Calculated properties

Compound  System  Functional  Shortest nonbonded distance from adsorbate Cl to surface O [Å]  Largest change in Si-Cl bond length on adsorption [Å]
SiCl4 on hydroxylated α-cristobalite SiO2(101) with 4.9 Q3 silanols per nm²  adsorbed without dissociation, 0.61/nm²  r2SCAN+rVV10  3.23  0.003